Simulation summary

compound & space group & theory & transverse speed of sound in a polycrystal [km/s] & elastic Debye temperature [K] \\
\hline
Ta3Mn3Ir3Al2Tl & Imm2, orthorhombic & SevenNet-0 (machine-learned potential) & 1.566 & 213.0 \\
Nb4Rh4BiSb3 & P-43m, cubic & PET-OMat-S (machine-learned potential) & 1.828 & 225.1 \\